Simulation summary

r2SCAN with HSE06 band edges gives a Pt interstitial (Ptᵢ) in C-type La₂O₃ (dopant-favourable growth limit, μ_Pt − μ_Pt(elemental) = 0 eV) (remark: a lower state may be missing; the guest may have taken a host atom's site; not checked against measurements) a formation energy with Fermi level at valence band top (charge -2) of 9.97 eV.
HSE gives a substitutional S atom complexed with a substitutional Te atom (SSi–TeSi) in Si (spin magnetic moments of 0 and 1 μB in charge states +2 and +1, respectively) (remark: such energies were too low in their lab check) a vertical emission energy if radiative (electron capture at charge +2) of 0.31 eV, a vertical photoionization energy (electron release from charge +1) of 0.36 eV, a vertical emission energy if radiative (hole capture at charge +1) of 0.78 eV and a vertical photoionization energy (hole release from charge +2) of 0.83 eV.
HISS + transition-state theory with a kT/h prefactor gives a C_3≡Si• defect near the interface of SiO₂ on the polar faces of 4H-SiC (0.8 Å into the 4H-SiC from interface 1, the Si face, (0001), of 4H-SiC against SiO2, total charge 0, reaction: Si-F + H2O → Si-OH + HF) (remark: one path at one site in one model; the bonds that change differ from those named; not checked against measurements) a log10 of the zero-point-corrected forward rate per second (at 125 °C) of -22.0, a log10 of the zero-point-corrected forward rate per second (at 400 °C) of -7.5, a log10 of the zero-point-corrected reverse rate per second (at 125 °C) of -17.0 and a log10 of the zero-point-corrected reverse rate per second (at 400 °C) of -4.6.
r2SCAN ΔSCF on r2SCAN+rVV10 geometries gives an F atom (bonded to W; F-W 1.83 Å) of intact adsorbed WF6 on AlN(0001) with 3/4 ML of F (1 ML = one per top-layer Al atom) (adsorbed at a surface density of 1.00 × 10¹⁴ per cm²) (remark: not checked against measurements; the slab has an unscreened polarization field; a bond of the surface opens; less sure, as electrons probably drifted into a level that the hole pulls down) a core-level F 1s binding-energy shift (relative to F bonded to W in gaseous WF6) of -0.58 eV and a final-state (screening) part of the F 1s shift (relative to F bonded to W in gaseous WF6) of -1.29 eV.
r2SCAN molecular dynamics predicts that the recoil ejection of AlF from the surface of fluorinated α-Al2O3(0001), with 15.3 bridging F per nm², then modified (O replaced by 2 F: 4.4 per nm²) (kick along the outward normal to the group AlF as a whole with ligands that it shared with its neighbours, which has 5 Al-F and 1 F-Al bonds to the surface and whose Al lies 1.17 Å below the highest atom, 1.37 nm² cell at 0 K, one trajectory after a recoil of 10.09 eV, the departing fragment being the kicked atoms with any ligands that hung on them, less any that have broken away) has a rise of the departing fragment (at 109.63 fs) of 3.54 Å, a rise of the departing fragment (at 137.94 fs) of 4.02 Å and a rise of the departing fragment (at 173.94 fs) of 4.52 Å.
r2SCAN ΔSCF on r2SCAN+rVV10 geometries gives a C atom (bonded to H, 2 C and Hf; one of 5 alike) of intact adsorbed HfCp(NMe2)3 on a-HfO₂ with F coverage of 6.7 nm⁻² (adsorbed at a surface density of 0.84 × 10¹⁴ per cm²) (remark: not checked against measurements; one small patch, and a learned potential made the glass; the surface is metastable, as it has a lower form) a core-level C 1s binding-energy shift (relative to C bonded to H, 2 C and Hf in gaseous HfCp(NMe2)3) of 0.80 eV, an initial-state part of the C 1s shift (relative to C bonded to H, 2 C and Hf in gaseous HfCp(NMe2)3) of 1.61 eV and a final-state (screening) part of the C 1s shift (relative to C bonded to H, 2 C and Hf in gaseous HfCp(NMe2)3) of -0.81 eV.
ωB97M-V/C-PCM//B3LYP-D4 predicts that aqueous H₂O₂ oxidation of Si–H in Si(SiH₃)(OH)₂-H with F⁻ present, a cluster model of Si (+3 explicit H2O, [etchant] = 1 mol/L, preassociated, alternative to the lowest path, stepwise oxidation) (remark: this method missed its lab check; probably too high, as this functional overestimates saddles with a long O-O bond) has a Gibbs energy barrier at 25 °C (largest rise from the reactants or any minimum reached first) of 105.9 kJ/mol.
LAK on r2SCAN geometries gives an O atom (bonded to 3 In and 1 Zn at 1.98 to 2.35 Å) in amorphous In-Zn oxide (In:Zn = 2:1) (defect-free, quenched sample 5) (remark: such values missed their lab check; a learned potential made the glass) a quadrupole coupling C_Q of ¹⁷O of 1.84 MHz.